First-principles data

Formula  Space group  Case  Method  Remark  Result
CH3CH2OH(a) → CH3CH2O(a) + H(a) on the Mo(110) surface with a preadsorbed oxygen density of 10.7 atoms/nm²  -  1.12 nm² cell  rev-vdW-DF2  this method missed its lab check on clean surfaces' barriers; the layer has a lower arrangement that the search missed  barrier height from the adsorbed reactant to the transition state 0.67 eV; transition-state energy relative to that on the clean surface, both referenced to the gas phase 0.20 eV
HfSiO4 film on the Si(001) substrate  -  Si atom (bonded to 3 O at 1.60 to 1.65 Å and 1 Si at 2.39 Å; 1.3 Å from the defect's centre; 6.2 Å into the amorphous HfSiO4 from the interface) at an O vacancy (charge 0; 5.7 Å into the amorphous HfSiO4 from the interface) in a stack  HSE06  one small model of the interface  IAO atomic charge of silicon in the electronic ground state 1.31 e
monoclinic HfO2  P21/c  Zr on Hf's site next to interstitial O, charge +1, spin 1/2, about C1 symmetry, nucleus: Zr with 8 O at 2.10 to 2.29 Å, part of the defect, 2.18 Å from the atom with the most spin  DD-PBE0 on HSE06 geometries  this charge is never the stable one; the isotropic part lacks core polarization  axial hyperfine parameter b of ⁹¹Zr (defined by A∥ = a + 2b) -0.28 MHz
non-crystalline Ga-Zn oxide of metal composition Ga:Zn = 1:5  -  O atom (bonded to 1 Ga and 2 Zn; 3.26 Å from the defect) at an O vacancy (charge +2; the missing O was bonded to 1 Ga and 3 Zn; nearest metals Ga at 2.0 Å, Zn at 2.1 Å, Zn at 2.6 Å, Zn at 2.7 Å and Ga at 3.2 Å)  r²SCAN  not checked against measurements; a learned potential made the glass; without the cell's charged background, about 0.2 eV higher per unit of positive charge; with the core hole its sign may differ  initial-state O 1s core-level binding energy shift relative to the O average in the defect-free film 0.24 eV; initial-state O 1s core-level binding energy shift relative to the same atom in the defect-free structure 0.41 eV